Computed values

Within HSE06, a substitutional Al dopant neighboring interstitial C in Si (charge 0, spin 1/2, about C2v symmetry, nucleus: Si with 4 Si at 2.33 to 2.36 Å, 3.24 Å from the atom with the most spin, mean of 4 alike) is found to have a site spin magnetisation (Voronoi-cell integration) of 0.034 electrons, a local s-channel spin population (PAW-sphere projection) of 0.004 electrons, a p-orbital spin population in the atom's PAW sphere of 0.012 electrons and a d-orbital spin population in the atom's PAW sphere of 0.001 electrons.

Within r2SCAN on HSE06 geometries, Be substituting for Si in quartz (SiO2) [P3221] (charge -1, spin 1/2, about C1 symmetry, nucleus: Si with 4 O at 1.61 to 1.62 Å, 1.61 Å from the atom with the most spin) is found to have a site spin magnetisation (Voronoi-cell integration) of 0.002 electrons.

Within PBEsol on HSE06 geometries, interstitial Co in monoclinic HfO2 [P21/c] (charge +2, spin 1/2, about Ci symmetry, nucleus: Hf with 7 O at 2.02 to 2.27 Å, 4.69 Å from the atom with the most spin, mean of 2 alike) is found to have a site spin magnetisation (Voronoi-cell integration) of 0.003 electrons.

Within r2SCAN on HSE06 geometries, a native C interstitial in 4H-SiC [P63mc] (4H polytype, charge 0, spin 1, about Cs symmetry, nucleus: C with 1 C at 1.36 Å and 2 Si at 1.78 Å, part of the defect and with the most spin) is found to have a site spin magnetisation (Voronoi-cell integration) of 0.666 electrons.